Simulation summary

Calculations on KSrNb2O6F (Immm) with GLLB-SC yield a computed Eg,dir − Eg (GLLB-SC) of 0.63 eV.
Calculations on Mg3(BO3)F3 (P63/m, hexagonal) with GLLB-SC yield a computed Eg,dir − Eg (GLLB-SC) of 0.02 eV.